First-principles data

Task: estimate the PBEsol result for OSe₂VY in #12 (at 10 GPa).
Answer: density of states within about 0.2 eV of the Fermi energy 0.677 states/eV per atom, spin polarization ratio near the Fermi energy 90.85 % and largest local magnetic moment (spin contribution) 1.617 μB